Simulation summary

HSE06+D3(BJ) run on t-selenium, substitutional silver dopant (Ag_Se), Ag doping level: 3.7% (remark: doubtful: a missing or small moment may come from starting with too little spin, or none) finished: calculated energy separation between the highest filled and lowest empty states = 0.000 eV
r2SCAN+D3(BJ) run on Ga7AlAs8 (R3, rhombohedral) finished: calculated energy separation between the highest filled and lowest empty states = 0.000 eV
HSE06 run on delafossite CuAlO2 (R-3m), Re substituting for Cu, 1 in 16 finished: calculated energy separation between the highest filled and lowest empty states = 0.780 eV, net μ_spin per cell = 4 Bohr magnetons, maximum site-projected spin moment = 2.130 Bohr magnetons
HSE06 run on SnSi7Ge8 (Pmm2, orthorhombic), neutral silicon monovacancy (V_Si) (site 3 of 5), supercell size: 32 atoms finished: calculated energy separation between the highest filled and lowest empty states = 0.000 eV
HSE06 run on Pb2SnSe2Te (P-3m1), Bi substituting for Te, 1 in 4 finished: calculated energy separation between the highest filled and lowest empty states = 0.000 eV
LDA run on InAlAsSb (R3m, rhombohedral), neutral arsenic monovacancy (V_As) (next to 3 Al and 1 In), supercell size: 32 atoms finished: calculated energy separation between the highest filled and lowest empty states = 0.000 eV
AM05 run on Ge5S2SeTe2 (Cm, monoclinic), phosphorus on the sulfur site (P_S) (site 1 of 2), P doping level: 25% finished: calculated energy separation between the highest filled and lowest empty states = 0.000 eV
SOGGA run on HgZnSe2 (P3m1), neutral Se vacancy (site 6 of 8), 48-atom cell finished: calculated energy separation between the highest filled and lowest empty states = 0.000 eV